Calculated properties

r²SCAN gives belovite-type NaSr3Gd(PO4)3F a rms displacement at 298 K (P, c) of 0.072 Å, a rms displacement at 298 K (P, perpendicular to c) of 0.071 Å, a rms displacement at 298 K (O, c) of 0.099 Å, a rms displacement at 298 K (O, perpendicular to c) of 0.101 Å, a rms displacement at 298 K (F, c) of 0.187 Å and a rms displacement at 298 K (F, perpendicular to c) of 0.102 Å.

r²SCAN+U predicts that NiSeO3·2H2O in P21/c has a rms displacement at 298 K (Ni, a) of 0.080 Å, a rms displacement at 298 K (Ni, b) of 0.084 Å, a rms displacement at 298 K (Ni, c) of 0.091 Å, a rms displacement at 298 K (H, a) of 0.159 Å, a rms displacement at 298 K (H, b) of 0.164 Å and a rms displacement at 298 K (H, c) of 0.166 Å.

r²SCAN+U gives Ba2FeInO5 in #74 a rms displacement at 298 K (Ba, a) of 0.092 Å, a rms displacement at 298 K (Ba, b) of 0.082 Å, a rms displacement at 298 K (Ba, c) of 0.085 Å, a rms displacement at 298 K (Fe, a) of 0.069 Å, a rms displacement at 298 K (Fe, b) of 0.067 Å and a rms displacement at 298 K (Fe, c) of 0.072 Å.

r²SCAN+rVV10 predicts that Ba2MgP2 in #72 has a rms displacement at 298 K (Ba, a) of 0.127 Å, a rms displacement at 298 K (Ba, b) of 0.111 Å, a rms displacement at 298 K (Ba, c) of 0.116 Å, a rms displacement at 298 K (Mg, a) of 0.105 Å, a rms displacement at 298 K (Mg, b) of 0.117 Å and a rms displacement at 298 K (Mg, c) of 0.100 Å.

r²SCAN predicts that Ag3SbS4 in I-42m has a rms displacement at 298 K (Ag, c) of 0.209 Å, a rms displacement at 298 K (Ag, perpendicular to c) of 0.226 Å, a rms displacement at 298 K (Sb, c) of 0.115 Å, a rms displacement at 298 K (Sb, perpendicular to c) of 0.114 Å, a rms displacement at 298 K (S, c) of 0.158 Å and a rms displacement at 298 K (S, perpendicular to c) of 0.156 Å.

r²SCAN+rVV10 predicts that CsEuAsS3 in #14 has a rms displacement at 298 K (Cs, a) of 0.133 Å, a rms displacement at 298 K (Cs, b) of 0.154 Å, a rms displacement at 298 K (Cs, c) of 0.155 Å, a rms displacement at 298 K (Eu, a) of 0.133 Å, a rms displacement at 298 K (Eu, b) of 0.120 Å and a rms displacement at 298 K (Eu, c) of 0.149 Å.

r²SCAN gives La2CuRhO6 in R-3 a rms displacement at 298 K (O, c) of 0.111 Å and a rms displacement at 298 K (O, perpendicular to c) of 0.093 Å.

r²SCAN gives CoB in #62 a rms displacement at 298 K (Co, a) of 0.057 Å, a rms displacement at 298 K (Co, b) of 0.054 Å, a rms displacement at 298 K (Co, c) of 0.050 Å, a rms displacement at 298 K (B, a) of 0.067 Å, a rms displacement at 298 K (B, b) of 0.060 Å and a rms displacement at 298 K (B, c) of 0.063 Å.

r²SCAN+rVV10 predicts that KMnSb in #129 has a rms displacement at 298 K (K, c) of 0.140 Å, a rms displacement at 298 K (K, perpendicular to c) of 0.133 Å, a rms displacement at 298 K (Mn, c) of 0.117 Å, a rms displacement at 298 K (Mn, perpendicular to c) of 0.111 Å, a rms displacement at 298 K (Sb, c) of 0.116 Å and a rms displacement at 298 K (Sb, perpendicular to c) of 0.102 Å.

r²SCAN predicts that BaRhRuO6 in #149 has a rms displacement at 298 K (O, c) of 0.112 Å and a rms displacement at 298 K (O, perpendicular to c) of 0.099 Å.

r²SCAN predicts that Gd3WO6(BO3) in #173 has a rms displacement at 298 K (Gd, c) of 0.067 Å, a rms displacement at 298 K (Gd, perpendicular to c) of 0.069 Å, a rms displacement at 298 K (W, c) of 0.057 Å, a rms displacement at 298 K (W, perpendicular to c) of 0.059 Å, a rms displacement at 298 K (B, c) of 0.074 Å and a rms displacement at 298 K (B, perpendicular to c) of 0.071 Å.

r²SCAN gives LaRu2Si2 in #139 a rms displacement at 298 K (La, c) of 0.076 Å, a rms displacement at 298 K (La, perpendicular to c) of 0.075 Å, a rms displacement at 298 K (Ru, c) of 0.072 Å, a rms displacement at 298 K (Ru, perpendicular to c) of 0.055 Å, a rms displacement at 298 K (Si, c) of 0.081 Å and a rms displacement at 298 K (Si, perpendicular to c) of 0.064 Å.

r²SCAN+U gives Mg2VO3 in #164 a rms displacement at 298 K (Mg, c) of 0.064 Å, a rms displacement at 298 K (Mg, perpendicular to c) of 0.063 Å, a rms displacement at 298 K (V, c) of 0.053 Å, a rms displacement at 298 K (V, perpendicular to c) of 0.058 Å, a rms displacement at 298 K (O, c) of 0.063 Å and a rms displacement at 298 K (O, perpendicular to c) of 0.064 Å.

r²SCAN+rVV10 predicts that MgGaAlTe2Se2 in #1 has a rms displacement at 298 K (Al, a) of 0.120 Å, a rms displacement at 298 K (Al, b) of 0.119 Å, a rms displacement at 298 K (Al, c) of 0.110 Å, a rms displacement at 298 K (Te, a) of 0.116 Å, a rms displacement at 298 K (Te, b) of 0.112 Å and a rms displacement at 298 K (Te, c) of 0.118 Å.

r²SCAN gives GaAlO2 in #166 a rms displacement at 298 K (Ga, c) of 0.064 Å, a rms displacement at 298 K (Ga, perpendicular to c) of 0.093 Å, a rms displacement at 298 K (Al, c) of 0.059 Å, a rms displacement at 298 K (Al, perpendicular to c) of 0.052 Å, a rms displacement at 298 K (O, c) of 0.058 Å and a rms displacement at 298 K (O, perpendicular to c) of 0.059 Å.

r²SCAN+U gives Cs2RbV3F12 in P-1 a rms displacement at 298 K (Cs, a) of 0.150 Å, a rms displacement at 298 K (Cs, b) of 0.163 Å, a rms displacement at 298 K (Cs, c) of 0.163 Å, a rms displacement at 298 K (Rb, a) of 0.127 Å, a rms displacement at 298 K (Rb, b) of 0.127 Å and a rms displacement at 298 K (Rb, c) of 0.125 Å.

r²SCAN+rVV10 predicts that AgCuZnSnSe4 in I-4 has a rms displacement at 298 K (Sn, c) of 0.107 Å, a rms displacement at 298 K (Sn, perpendicular to c) of 0.106 Å, a rms displacement at 298 K (Se, c) of 0.118 Å and a rms displacement at 298 K (Se, perpendicular to c) of 0.115 Å.

r²SCAN predicts that Na2Ba2UO2S4 in #2 has a rms displacement at 298 K (Na, a) of 0.225 Å, a rms displacement at 298 K (Na, b) of 0.121 Å, a rms displacement at 298 K (Na, c) of 0.142 Å, a rms displacement at 298 K (Ba, a) of 0.101 Å, a rms displacement at 298 K (Ba, b) of 0.117 Å and a rms displacement at 298 K (Ba, c) of 0.106 Å.

r²SCAN gives Ni2GeSi in #11 a rms displacement at 298 K (Ni, a) of 0.067 Å, a rms displacement at 298 K (Ni, b) of 0.078 Å, a rms displacement at 298 K (Ni, c) of 0.068 Å, a rms displacement at 298 K (Ge, a) of 0.072 Å, a rms displacement at 298 K (Ge, b) of 0.070 Å and a rms displacement at 298 K (Ge, c) of 0.073 Å.

r²SCAN+rVV10 predicts that CsLiBr2 in #129 has a rms displacement at 298 K (Cs, c) of 0.160 Å, a rms displacement at 298 K (Cs, perpendicular to c) of 0.177 Å, a rms displacement at 298 K (Li, c) of 0.159 Å, a rms displacement at 298 K (Li, perpendicular to c) of 0.194 Å, a rms displacement at 298 K (Br, c) of 0.168 Å and a rms displacement at 298 K (Br, perpendicular to c) of 0.171 Å.

r²SCAN gives Ca2BiInO6 in #148 a rms displacement at 298 K (O, c) of 0.118 Å and a rms displacement at 298 K (O, perpendicular to c) of 0.093 Å.

r²SCAN+rVV10 predicts that Ba2Ag2SbP in P-6m2 has a rms displacement at 298 K (Ba, c) of 0.098 Å, a rms displacement at 298 K (Ba, perpendicular to c) of 0.105 Å, a rms displacement at 298 K (Ag, c) of 0.126 Å, a rms displacement at 298 K (Ag, perpendicular to c) of 0.111 Å, a rms displacement at 298 K (Sb, c) of 0.129 Å and a rms displacement at 298 K (Sb, perpendicular to c) of 0.088 Å.

r²SCAN predicts that CuFe2Rh3S8 in #160 has a rms displacement at 298 K (S, c) of 0.078 Å and a rms displacement at 298 K (S, perpendicular to c) of 0.077 Å.

r²SCAN predicts that BeZnSn2As4 in #121 has a rms displacement at 298 K (Be, c) of 0.102 Å, a rms displacement at 298 K (Be, perpendicular to c) of 0.102 Å, a rms displacement at 298 K (Zn, c) of 0.108 Å, a rms displacement at 298 K (Zn, perpendicular to c) of 0.104 Å, a rms displacement at 298 K (Sn, c) of 0.091 Å and a rms displacement at 298 K (Sn, perpendicular to c) of 0.090 Å.